We ran r²SCAN on the Nb₂CSb (112̄0) surface [R3̄m] (9.8 Å thick film) and found that its avg. NN distance rNN is 2.355 Å, its distance between the top and bottom atomic planes of the slab is 8.758 Å and its shortest interatomic distance is 2.109 Å.